Computed values

Task: estimate the LAK on r2SCAN geometries result for an O atom (bonded to 1 Ga and 2 Zn; to 1 Ga and 3 Zn without the defect; 1.88 Å from the defect) at interstitial H (charge -1; as a hydroxyl; nearest metals Ga at 2.4 Å, In at 2.5 Å, Zn at 2.6 Å, In at 2.6 Å and Ga at 3.5 Å) in a-InGaZnO4 model prepared by cooling at 3 K/ps (remark: such values missed their lab check; a learned potential made the glass; metals trap two of the electrons, and in HSE06 such forms are almost never as stable as charge +1; includes a lasting rearrangement of the glass).
Answer: ¹⁷O quadrupole coupling C_Q (eQV_zz/h) -4.69 MHz